Within DFT-r2SCAN, Sr5Rh2 in C2/c is found to have a field gradient Vzz (Rh) of 1.69 ×10²¹ V/m² and a field gradient's asymmetry (Rh) of 0.98.

Within DFT-r2SCAN, Sc4MgC2Sb in P-6m2 is found to have a field gradient Vzz (Sb) of -34.8 ×10²¹ V/m², a field gradient's asymmetry (Sb) of 0.00, a quadrupole coupling size (Sb) of 457 MHz and a highest NQR line (Sb) of 137 MHz.

Within r2SCAN+rVV10, monoclinic GdTl3Br6 in P2_1/c, no. 14 is found to have a field gradient Vzz (Gd) of 1.58 ×10²¹ V/m², a field gradient's asymmetry (Gd) of 0.74, a quadrupole coupling size (Gd) of 48.4 MHz and a highest NQR line (Gd) of 26.3 MHz.

Zn2BrCl3 in Pmm2 was studied in r2SCAN+rVV10, where its field gradient Vzz (Br) equals -28.2 ×10²¹ V/m², its field gradient's asymmetry (Br) equals 0.39, its quadrupole coupling size (Br) equals 210 MHz and its highest NQR line (Br) equals 108 MHz.